First-principles data

Task: estimate the r2SCAN meta-GGA result for Mn-doped InGaZnO4 (R3m, 11.1% of In sites substituted, 1.4×10²¹ cm⁻³) (crystal with Ga and Zn in separate layers, periodic array of neutral dopants, at the undoped r2SCAN lattice, no spin-orbit coupling) (remark: not checked against measurements).
Answer: calculated mean energy of the majority-spin Mn d level in the gap (above the valence band edge) 1.08 eV, calculated bottom of the majority-spin Mn d level in the gap (above the valence band edge) 1.04 eV, calculated top of the majority-spin Mn d level in the gap (above the valence band edge) 1.13 eV, filling of the majority-spin Mn d level in the gap 100 % and share on Mn of the majority-spin Mn d level in the gap 55 %